[r2SCAN meta-GGA] Sr3HfSn12O16 (P1): net spin moment = 0.00 μB/atom
[r2SCAN+rVV10] In9Ra19N9 (C2/m, monoclinic): net spin moment = 0.00 μB/atom
[r2SCAN meta-GGA] TaTl3Se2S2 (Fmm2, orthorhombic): net spin moment = 0.00 μB/atom
[r2SCAN meta-GGA] Sn3La6O2 (C2/m, monoclinic): net spin moment = 0.13 μB/atom
[r2SCAN meta-GGA] Hf8GeSi7 (P-1): net spin moment = 0.00 μB/atom
[vdW-DF3-opt2] BiOS (I4/mmm, tetragonal): net spin moment = 0.00 μB/atom
[HSE06 hybrid DFT] InZnPS (R3m, rhombohedral): net spin moment = 0.00 μB/atom
[HSE06 hybrid DFT] Fe2Cs4O5 (C2/c, monoclinic): net spin moment = 0.00 μB/atom